{"formula": "CoPtCuAl5", "sg": "P4mm", "xc": "PBEsol+DMFT", "largest lasting magnetic moment of any d shell in the paramagnetic regime [Bohr magnetons]": 0.292, "largest instantaneous d-shell moment m_inst [Bohr magnetons]": 1.308, "effective mass enhancement": 1.256}
{"formula": "Sc3Ru2Co", "sg": "Cmmm", "case": "(010) surface, 6.6 Å film", "xc": "PBEsol+DMFT", "largest lasting magnetic moment of any d shell in the paramagnetic regime [Bohr magnetons]": 0.583, "largest instantaneous d-shell moment m_inst [Bohr magnetons]": 1.481, "effective mass enhancement": 1.488}
{"formula": "LaPd3S4", "sg": "Pm-3n", "xc": "PBEsol+DMFT", "largest lasting magnetic moment of any d shell in the paramagnetic regime [Bohr magnetons]": 0.073, "largest instantaneous d-shell moment m_inst [Bohr magnetons]": 0.833}
{"formula": "RuCu3Ni5", "sg": "Imm2", "xc": "PBEsol+DMFT", "largest lasting magnetic moment of any d shell in the paramagnetic regime [Bohr magnetons]": 0.603, "largest instantaneous d-shell moment m_inst [Bohr magnetons]": 1.590, "effective mass enhancement": 1.841}
{"formula": "NiCu2", "sg": "P-3m1", "xc": "PBEsol+DMFT", "largest lasting magnetic moment of any d shell in the paramagnetic regime [Bohr magnetons]": 0.192, "largest instantaneous d-shell moment m_inst [Bohr magnetons]": 1.000}
{"formula": "Na2ZnFeF6", "sg": "Amm2", "xc": "PBEsol+DMFT", "largest lasting magnetic moment of any d shell in the paramagnetic regime [Bohr magnetons]": 3.915, "largest instantaneous d-shell moment m_inst [Bohr magnetons]": 3.926}
{"formula": "Co6Ga5Ge", "sg": "Cmmm", "case": "neutral Ga vacancy (site 1 of 3), 36-atom cell", "xc": "PBEsol+DMFT", "largest lasting magnetic moment of any d shell in the paramagnetic regime [Bohr magnetons]": 0.244, "largest instantaneous d-shell moment m_inst [Bohr magnetons]": 1.393}
{"formula": "Ti2Sn(0 0 1) surface", "sg": "I4/mmm", "case": "4.5 Å film", "xc": "PBEsol+DMFT", "largest lasting magnetic moment of any d shell in the paramagnetic regime [Bohr magnetons]": 0.744, "largest instantaneous d-shell moment m_inst [Bohr magnetons]": 1.826, "effective mass enhancement": 1.802}
{"formula": "Ru2Rh2Co3", "sg": "Cm", "xc": "PBEsol+DMFT", "largest lasting magnetic moment of any d shell in the paramagnetic regime [Bohr magnetons]": 0.897, "largest instantaneous d-shell moment m_inst [Bohr magnetons]": 1.687, "effective mass enhancement": 1.949}
{"formula": "Sn2TiSe6", "sg": "P-31m", "xc": "PBEsol+DMFT", "largest lasting magnetic moment of any d shell in the paramagnetic regime [Bohr magnetons]": 0.093, "largest instantaneous d-shell moment m_inst [Bohr magnetons]": 1.427, "effective mass enhancement": 1.063}
{"formula": "BaPd2Sb2", "case": "film, in (100) orientation,, about 7 Å thick", "xc": "PBEsol+DMFT", "largest lasting magnetic moment of any d shell in the paramagnetic regime [Bohr magnetons]": 0.040, "largest instantaneous d-shell moment m_inst [Bohr magnetons]": 0.706, "effective mass enhancement": 1.018}
{"formula": "Ba2TiMnSe6", "sg": "P-3m1", "xc": "PBEsol+DMFT", "remark": "not the ground state", "largest lasting magnetic moment of any d shell in the paramagnetic regime [Bohr magnetons]": 2.973, "largest instantaneous d-shell moment m_inst [Bohr magnetons]": 3.239}
{"formula": "WV3Se8", "case": "2D sheet", "xc": "PBEsol+DMFT", "largest lasting magnetic moment of any d shell in the paramagnetic regime [Bohr magnetons]": 0.613, "largest instantaneous d-shell moment m_inst [Bohr magnetons]": 1.881}
{"formula": "MnIr5(0 1 0) surface", "sg": "Cmmm", "case": "5.7 Å film", "xc": "PBEsol+DMFT", "largest lasting magnetic moment of any d shell in the paramagnetic regime [Bohr magnetons]": 2.036, "largest instantaneous d-shell moment m_inst [Bohr magnetons]": 2.722}
{"formula": "Hf3Ti2In(0 1 0) surface", "sg": "Cmmm", "case": "6.6 Å film", "xc": "PBEsol+DMFT", "largest lasting magnetic moment of any d shell in the paramagnetic regime [Bohr magnetons]": 0.542, "largest instantaneous d-shell moment m_inst [Bohr magnetons]": 1.746, "effective mass enhancement": 1.218}
{"formula": "La4MnOSe6", "sg": "P6_3mc", "case": "Sr_La (site 1 of 2), 1 in 8", "xc": "PBEsol+DMFT", "largest lasting magnetic moment of any d shell in the paramagnetic regime [Bohr magnetons]": 4.692, "largest instantaneous d-shell moment m_inst [Bohr magnetons]": 4.729}
{"formula": "CoAl11", "sg": "P-3m1", "case": "Ga_Co, 1 in 4", "xc": "PBEsol+DMFT", "largest lasting magnetic moment of any d shell in the paramagnetic regime [Bohr magnetons]": 0.315, "largest instantaneous d-shell moment m_inst [Bohr magnetons]": 1.405}
{"formula": "Ba3FeNb2O9", "sg": "P-3m1", "case": "Hf_Nb, 1 in 6", "xc": "PBEsol+DMFT", "largest lasting magnetic moment of any d shell in the paramagnetic regime [Bohr magnetons]": 4.766, "largest instantaneous d-shell moment m_inst [Bohr magnetons]": 4.789}
{"formula": "LaFe4Al8", "sg": "C2/m", "case": "Ga_Al (10-fold site), 1 in 16", "xc": "PBEsol+DMFT", "largest lasting magnetic moment of any d shell in the paramagnetic regime [Bohr magnetons]": 1.121, "largest instantaneous d-shell moment m_inst [Bohr magnetons]": 1.988}
{"formula": "ScNi2Sb(11-20) surface", "sg": "P6_3/mmc", "case": "10.5 Å film", "xc": "PBEsol+DMFT", "largest lasting magnetic moment of any d shell in the paramagnetic regime [Bohr magnetons]": 0.071, "largest instantaneous d-shell moment m_inst [Bohr magnetons]": 0.978, "effective mass enhancement": 1.248}
{"formula": "rock-salt indium monophosphide", "sg": "Fm-3m", "case": "Fe_In, 25% Fe", "xc": "PBEsol+DMFT", "largest lasting magnetic moment of any d shell in the paramagnetic regime [Bohr magnetons]": 2.794, "largest instantaneous d-shell moment m_inst [Bohr magnetons]": 2.976}
{"formula": "BaInVF6", "sg": "P3m1", "case": "neutral Cu_i, 27-atom cell", "xc": "PBEsol+DMFT", "remark": "doubtful: the run may have ended in a false, metastable or unconverged electronic or spin state", "largest lasting magnetic moment of any d shell in the paramagnetic regime [Bohr magnetons]": 2.950, "largest instantaneous d-shell moment m_inst [Bohr magnetons]": 3.006}
{"formula": "PbRuO3", "sg": "P63mc", "xc": "PBEsol+DMFT", "largest lasting magnetic moment of any d shell in the paramagnetic regime [Bohr magnetons]": 0.844, "largest instantaneous d-shell moment m_inst [Bohr magnetons]": 1.706, "effective mass enhancement": 1.971}
{"formula": "Hf6MnP2", "sg": "P-62m", "xc": "PBEsol+DMFT", "largest lasting magnetic moment of any d shell in the paramagnetic regime [Bohr magnetons]": 0.524, "largest instantaneous d-shell moment m_inst [Bohr magnetons]": 1.975, "effective mass enhancement": 1.145}
{"formula": "BaFeCoP2", "sg": "I-4m2", "case": "neutral Vac_Fe, 25-atom cell", "xc": "PBEsol+DMFT", "largest lasting magnetic moment of any d shell in the paramagnetic regime [Bohr magnetons]": 0.187, "largest instantaneous d-shell moment m_inst [Bohr magnetons]": 1.721}
{"formula": "Fe2Pt3Al(0 1 0) surface", "sg": "Cmmm", "case": "11.7 Å film", "xc": "PBEsol+DMFT", "largest lasting magnetic moment of any d shell in the paramagnetic regime [Bohr magnetons]": 2.865, "largest instantaneous d-shell moment m_inst [Bohr magnetons]": 2.993}
{"formula": "Mn5Si", "sg": "P-62m", "xc": "PBEsol+DMFT", "largest lasting magnetic moment of any d shell in the paramagnetic regime [Bohr magnetons]": 0.568, "largest instantaneous d-shell moment m_inst [Bohr magnetons]": 2.093}
{"formula": "Co4Ni(0 0 1) surface", "sg": "Immm", "case": "6.1 Å film", "xc": "PBEsol+DMFT", "largest lasting magnetic moment of any d shell in the paramagnetic regime [Bohr magnetons]": 1.306, "largest instantaneous d-shell moment m_inst [Bohr magnetons]": 1.784, "effective mass enhancement": 2.958}
{"formula": "MoPt2Cu(1 1 0) surface", "sg": "P4/mmm", "case": "3.9 Å film", "xc": "PBEsol+DMFT", "largest lasting magnetic moment of any d shell in the paramagnetic regime [Bohr magnetons]": 0.237, "largest instantaneous d-shell moment m_inst [Bohr magnetons]": 1.817, "effective mass enhancement": 1.080}
{"formula": "CoCu2Al3", "sg": "P3m1", "case": "(11-20) surface, 6.8 Å film", "xc": "PBEsol+DMFT", "largest lasting magnetic moment of any d shell in the paramagnetic regime [Bohr magnetons]": 0.791, "largest instantaneous d-shell moment m_inst [Bohr magnetons]": 1.496, "effective mass enhancement": 1.824}
{"formula": "Sr2Mn4Si3Ge", "sg": "Amm2", "xc": "PBEsol+DMFT", "largest lasting magnetic moment of any d shell in the paramagnetic regime [Bohr magnetons]": 3.330, "largest instantaneous d-shell moment m_inst [Bohr magnetons]": 3.521}
{"formula": "MnV2O4", "sg": "I4_1/amd", "xc": "PBEsol+DMFT", "remark": "not the ground state", "largest lasting magnetic moment of any d shell in the paramagnetic regime [Bohr magnetons]": 4.801, "largest instantaneous d-shell moment m_inst [Bohr magnetons]": 4.822}